Crystal; Space group; Theory; Mass density [g/cm^3]; Signed distance to the hull of all other phases (positive above) [meV atom⁻¹]; Atomization energy per atom [eV per atom]
Cs2AuBr4; Cmmm; r2SCAN+rVV10; 4.92; 45; 2.89
EuH2B2O5; Cm; r²SCAN; 4.25; 43; 5.66